First-principles data

[r2SCAN+rVV10] amorphous TiSi2O6, one Ne atom, at one cell's lowest site, centred 3.03 Å from the nearest atom of the undisturbed glass, closest contact Ne to O 3.03 Å, at rest (remark: a learned potential made the glass): Bader charge of Ne = -0.01 e, largest displacement of an atom of the glass = 0.03 Å, strain energy of the glass = 0.00 eV